First-principles data

Within DFT (PBEsol), interstitial zinc in monoclinic palladium silicide (Pd₅Si) (C2/m) is found to have a net spin moment change of the simulation cell after inserting one zinc atom of 0.00 Bohr magnetons.

Interstitial zinc in orthorhombic LaPd₂Al₁₀ intermetallic (Fmmm) was studied in DFT (r2SCAN), where its net spin moment change of the simulation cell after inserting one zinc atom equals 0.00 Bohr magnetons.